Simulation summary

In2Cs2Br3F3 in R3m, #160 by DFT-LDA => mean electron mass 0.59 m_e
zinc-blende CdS by HSE06@PBE => theoretical smallest direct gap 1.903 eV; vs experimental value: band gap 2.42 eV (sphalerite, 298 K)
half-Heusler HfNiSn in F-43m, -4.5% uniaxial strain along [111], other dimensions held by GW (G0W0 from PBEsol) => theoretical smallest direct gap 1.583 eV
Ni by DFT (r2SCAN) => net moment 0.7 μB/atom; vs experimental value: saturation moment per atom 0.6 μB (bulk value)
NiCoGeSi in Pmn2_1, #31 by DFT (PBEsol) => energy of formation -0.5 eV/atom
GeSi3 in P21/m, at 4.5 GPa by Tersoff (force field) => lowest optical phonon at the zone centre (negative if imaginary) 126.9 cm⁻¹
SnTaSr2O6 in P4/mmm, #123 by AM05 => theoretical band gap 0.0 eV
SnInAg2 in P-6m2, #187 by DFT (r2SCAN) (remark: doubtful) => mean Fermi velocity 9.843 10⁵ m/s
SnZnTi4N2 in P-6m2, #187, under biaxial strain of -0.5% in the (0001) plane by PET-OMAD-S (machine-learned potential) => energy relative to the unstrained cell 0.585 meV/atom, mean in-plane stress, positive in tension -1.462 GPa
Bi2VBa in I4/mmm, #139 by DFT-LDA (remark: doubtful: it includes the strain energy of another functional's geometry) => energy of formation -0.2 eV/atom
MgB2TiO6 in R-3, #148 by MACE-MPA-0 (machine-learned potential) => lowest optical phonon at the zone centre (negative if imaginary) 220.9 cm⁻¹
ZnMgO2 in P-6m2, #187, under biaxial strain of -0.5% in the (10-10) plane by DFT (PBEsol) => static permittivity 11
TiO2-II, ε_[001] = +1.6%, uniaxial by PW91 => theoretical smallest direct gap 2.541 eV; vs experimental value: unstrained TiO2 (anatase, I41/amd): smallest direct gap 3.5 eV
CoFeLa2Si2 in P-4m2, #115, under biaxial strain of -1.5% in the (100) plane by DFT (PBE) => lattice constant c 7.287 Å, density 6.338 g/cm³, mean distance to the nearest neighbour 2.543 Å, shortest distance from La to its first shell of neighbours 3.012 Å, longest distance from La to its first shell of neighbours 3.445 Å
GaInAs2 in P3m1, #156 by DFT (PBEsol) => volume 25 Å³/atom
TaSe2, freestanding sheet by DFT (r2SCAN) => work function 4.8 eV